Simulation summary

TiW3 (Immm) / PBEsol + spin-orbit coupling / plasma energy ħω_p 5.5 eV / rms Fermi velocity 0.48 ×10⁶ m/s / logarithmic moment ω_ln of the Eliashberg function 21 meV / root-mean-square phonon energy ħω_2 weighted by electron–phonon coupling 24 meV / λ⟨(ħω)²⟩ 200 meV² / phonon energy ħω where cumulative λ(ω) reaches λ/2 21 meV
tetragonal Fe1 Pt2 Ti1 (I4/mmm) / DFT (PBEsol) / Drude plasma energy ħω_p in the majority-spin channel 3.3 eV / N(E_F) for majority spin 0.22 per eV per atom / λ (majority spin) 0.17 / electron–phonon transport coupling constant λ_tr for majority-spin carriers 0.20 / minority-spin plasma energy 3.6 eV / minority-spin density of states at the Fermi level 0.36 per eV per atom